Calculated properties

According to r2SCAN, a neutral Nb-on-Hf antisite (site 5 of 5) in TiHf5NbC7 (space group Cm) (42-atom cell) has a mean outward shift of the defect site's first shell of neighbours of -0.035 Å and a largest shift of a host atom of 0.036 Å.

According to r2SCAN, the V(N)⁰ defect (site 2 of 6) in InGa2Al5N8 (space group No. 25) (32-atom cell) (remark: doubtful: the moment doesn't fit the electron count, so bands are partly filled on this k-mesh) has a net spin moment of the cell of 0.625 μB and a largest spin moment on one atom of 0.097 μB.

According to PET-OMAD-S (machine-learned potential), Zr4AlAs (space group No. 124) has a bulk modulus of 101 GPa.

According to r2SCAN, CsRbK2Ca4Sb4 (space group I4mm) has a mean electron mass of 0.66 m_e.

At the r2SCAN level, a NbVB(001) slab (space group No. 139) (19.5 Å film) shows a mean distance to the nearest neighbour of 2.376 Å, a distance between the film's outermost nuclei of 17.56 Å and a shortest distance between two atoms of 2.333 Å.

According to r2SCAN, Cu4Zr2Te5S (space group No. 8) (remark: doubtful: the gap is so narrow that the bands may be inverted) has a mean electron mass of 1.16 m_e.

According to PBEsol, the (010) surface of Pb3SSe2 (space group C2/c) (6.4 Å film) has a work function of 4.28 eV.

According to PBEsol, an Au5Al(10-10) slab (space group No. 189) (17.2 Å film) has a density of states within about 0.2 eV of the Fermi level of 0.357 states/eV per atom.

At the OFR2 level, the V(Al)⁰ defect in AlNbCN (space group No. 156) (36-atom cell) shows a density of states within about 0.4 eV of the Fermi level of 0.344 states/eV per atom.

At the r2SCAN level, the V(Sc)⁰ defect (site 3 of 3) in Sc4TeSe3 (space group No. 47) (32-atom cell) shows a mean outward shift of the defect site's first shell of neighbours of -0.025 Å and a largest shift of a host atom of 0.107 Å.

According to r2SCAN, the (100) surface of Sr2As (space group I4/mmm) (7.1 Å film) has a mean distance to the nearest neighbour of 3.214 Å, a distance between the film's outermost nuclei of 6.099 Å and a shortest distance between two atoms of 2.984 Å.

According to rev-vdW-DF2, the (100) surface of YTiNbIr2 (space group I-4m2) (6.5 Å film) has a work function of 4.24 eV.